{"compound": "Li3OCl", "space_group": "Pm-3m", "method": "optB86b-vdW", "magnetic moment [μB/atom]": 0.0}
{"compound": "orthorhombic Pd4Ba5As4", "space_group": "Immm", "method": "PBEsol", "magnetic moment [μB/atom]": 0.0}
{"compound": "monoclinic tantalum oxide dichloride", "space_group": "C2/m", "method": "r2SCAN+rVV10", "magnetic moment [μB/atom]": 0.0}
{"compound": "rhombohedral ScAlB2O6", "space_group": "R-3", "method": "r²SCAN", "magnetic moment [μB/atom]": 0.0}